DFT results

isotropic Eliashberg theory in r2SCAN gives cubic Zr4N3H (No. 221) a T_c (isotropic Migdal–Eliashberg) of 11.2 K.

r2SCAN+rVV10 predicts that hexagonal BiTeCl (No. 186) has a magnetic moment of 0.00 μB per atom.

harmonic phonons (r2SCAN+U, with PBEsol+U's Born charges) gives tetragonal chromium fluoride CrF2 (No. 136) a lowest q = 0 optical phonon wavenumber at the r2SCAN+U level (negative for an unstable mode) of 27 cm-1, a highest Γ-point phonon frequency without LO-TO splitting (r2SCAN+U) of 455 cm-1, a min ω_ph(q) over cell-doubling q (r2SCAN+U, < 0 if imaginary) of 34 cm-1, a largest imaginary phonon frequency (r2SCAN+U, reported as negative, 0 if none) of 0 cm-1, a maximum phonon frequency (r2SCAN+U) of 572 cm-1 and a r²SCAN+U mean phonon frequency ⟨ω⟩ of 261 cm-1.

r2SCAN+rVV10 gives the (10-2) surface of In3GaS4 (Pm) a surface formation energy of 0.71 J/m².

DFT (r2SCAN) gives hexagonal lanthanum zinc zirconium selenide La3ZnZrSe7 (No. 173) a cell volume per atom of 26.8 A^3/atom.

AMSET without the carriers' screening of phonons (r2SCAN's bands fitted to HSE06's, with spin-orbit coupling) gives tetragonal barium tin phosphide BaSnP2 (No. 122) (temperature: 600, bands: hse06, carriers: electrons, doping: 19) an electron mobility at 600 K (AMSET) of 6 cm²/Vs, a second-best-axis μ_n at 600 K computed with AMSET of 8 cm²/Vs, a polar optical phonon (POP) fraction of intrinsic electron scattering at 600 K of 76 %, an intrinsic electron–polar-phonon scattering rate at 600 K of 228.8 per ps, a μ_e (n = 10¹⁹ cm⁻³, 600 K, AMSET) of 6 cm²/Vs and an electrical conductivity σ calculated with AMSET for 10¹⁹ cm⁻³ electron doping at 600 K of 10 S/cm.

r2SCAN+rVV10 predicts that Rb2Sn2S3 (I213) has a density of 3.41 g/cm^3, a formation energy with respect to competing phases of 60 meV atom⁻¹ and a cohesive energy E_c of 3.45 eV/atom.

DFT (r2SCAN) gives orthorhombic thallium barium oxide TlBaO3 (No. 74) a cell volume per atom of 15.8 A^3/atom.

DFT (r2SCAN) predicts that cubic Zr4C3O (No. 221) has a formation enthalpy of -1.49 eV/atom.

DFT (r2SCAN) predicts that Nd2O3 (P-3m1) has a formation enthalpy of -3.63 eV/atom. As measured, Nd2O3 (P-3m1) has a formation enthalpy of -432.4 kcal/mol, or -3.75 eV/atom (hexagonal, 298.15 K).

DFT (r2SCAN) gives trigonal Mg7TiNbO6N3 (No. 156) a formation enthalpy of -2.48 eV/atom.

DFT (r2SCAN) gives hexagonal scandium tantalum oxide ScTa3O6 (No. 193) a formation energy with respect to competing phases of 38 meV atom⁻¹.

r2SCAN+U predicts that Pb2TiVO6 (I4mm) has a density of 7.50 g/cm^3 and a formation energy with respect to competing phases of 8 meV atom⁻¹.

r2SCAN's bands fitted to HSE06's (with spin-orbit coupling) gives trigonal BaCu2GeSe4 (No. 152) an energy gap E_g of the band structure used, at the HSE06+SOC level of 1.60 eV.

strained cells' levels (r2SCAN, without spin-orbit coupling) predicts that gamma′-GaSe (temperature: 900, bands: hse06, carriers: holes, doping: 19) has a hole deformation potential of 2.9 eV.

r2SCAN+rVV10 gives uzonite (As4S5) a magnetic moment of 0.00 μB per atom.